8-cation-layer α-Al2O3(01-12) slab (corundum, R-3c) in vacuum, indexed using lattice parameters 4.8, 4.8 and 13.0 Å, applied biaxial strain of +2%, nothing adsorbed
functional: PBEsol on r2SCAN+rVV10 geometries
remark: not checked against measurements
surface energy (mean of both faces, relative to the equally strained crystal): 1.79 J/m2
energy relative to the bulk α (corundum, R-3c) phase without strain: 365.2 meV per cation
energy of the equally strained crystal that it was cut from relative to the bulk α (corundum, R-3c) phase without strain: 11.6 meV per cation
magnitude of the vacuum potential step across the slab: 0.00 eV

low-cristobalite SiO2(101) (NH2 coverage: 4.9 nm⁻²), band of the rock of NH2 bonded to Si (mixed with the Si-N stretch of NH2 bonded to Si; motion of the slab's own bonds; 8 modes per cell) at the reacting site before the step N-H* + HfCl4 → N-HfCl3* + HCl, in-plane cell area of 1.6 nm²
functional: rev-vdW-DF2
remark: not checked against measurements; one of several forms of this termination
IR intensity per cell from the dynamic dipole normal to the surface: 82 km/mol